[r²SCAN+rVV10] amorphous SiO2 with 4.1 OH per nm², reaction [C6H4N3]* + Hf(NMe2)4 → NMe2* + [C6H4N3]Hf(NMe2)3 (Hf(NMe2)4 = tetrakis(dimethylamido)hafnium) at a full inhibitor layer of benzotriazole (bound by benzotriazole + OH* → C6H4N3* + H2O; 2.1 per nm²), 1.45 nm² cell (remark: an unconfirmed saddle; one patch of a glass that a learned potential made; the slab has a lower form): reacting Hf-N distance at the transition state (shorter of two) = 2.49 Å, reacting Hf-N distance at the transition state (longer of two) = 2.60 Å, reacting N-Si distance at the transition state (shorter of two) = 1.84 Å, reacting N-Si distance at the transition state (longer of two) = 2.51 Å
[r²SCAN+rVV10] bare Cu(111), reaction Hf(NEtMe)4 → Hf(NEtMe)3* + NEtMe* (Hf(NEtMe)4 = tetrakis(ethylmethylamido)hafnium) at a full inhibitor layer of acetylacetone (enol) (bound by Hacac → C5H7O2* + ½ H2; 2.7 per nm²), less one molecule per cell,, 1.48 nm² cell (remark: an unconfirmed saddle; the inhibitors move aside, over an unknown barrier): reacting Hf-N distance at the transition state = 3.14 Å, reacting N-Cu distance at the transition state = 1.96 Å
[r²SCAN+rVV10] a-Si3N4 with an areal density of 4.3 per nm² for NH2 and 4.3 per nm² for NH, reaction N-H* + HfCl4 → N-HfCl3* + HCl at a full inhibitor layer of 2,2,6,6-tetramethyl-3,5-heptanedione (enol) (bound by Hthd + NH2* → C11H19O2* + NH3; 1.7 per nm²), less one molecule per cell,, 1.16 nm² surface unit cell (remark: one patch of a glass that a learned potential made; the reference layer relaxed to a lower form; the slab has a lower form): reacting Hf-N distance at the transition state = 2.06 Å, reacting N-H distance at the transition state (shorter of two) = 2.21 Å, reacting N-H distance at the transition state (longer of two) = 3.92 Å, reacting Hf-Cl distance at the transition state = 3.88 Å, reacting H-Cl distance at the transition state = 1.30 Å
[r²SCAN+rVV10] bare W(110), reaction [C5H14NSi]* + HfCp(OMe)3 → OMe* + [C5H14NSi]Hf(C5H5)(OMe)2* (HfCp(OMe)3 = (cyclopentadienyl)trimethoxohafnium) at a full inhibitor layer of (dimethylamino)trimethylsilane (bound by SiMe3(NMe2) → SiC5H14N* + ½ H2; 2.0 per nm²), 1.48 nm² cell: reacting Hf-N distance at the transition state = 2.42 Å, reacting Hf-O distance at the transition state = 2.61 Å, reacting O-W distance at the transition state = 2.24 Å
[r²SCAN+rVV10] clean TiSi2(001) with the C54 structure, reaction Hf(NMe2)4 → Hf(NMe2)3* + NMe2* (Hf(NMe2)4 = tetrakis(dimethylamido)hafnium) at a full inhibitor layer of 3-hexyne (bound by hexyne → C6H9* + H*; 2.6 per nm²), 1.57 nm² surface unit cell (remark: the slab has a lower form): reacting Hf-N distance at the transition state = 3.20 Å, reacting N-Ti distance at the transition state = 2.19 Å
[r²SCAN+rVV10] Ru (0001), bare, reaction Hf(NMe2)4 → Hf(NMe2)3* + NMe2* (Hf(NMe2)4 = tetrakis(dimethylamido)hafnium) at a full inhibitor layer of ethanol (bound by EtOH → C2H5O* + ½ H2; 5.7 per nm²), less one molecule per cell,, 1.57 nm² surface unit cell (remark: an unconfirmed saddle; the inhibitors move aside, over an unknown barrier): reacting Hf-N distance at the transition state = 2.78 Å, reacting N-Ru distance at the transition state = 2.17 Å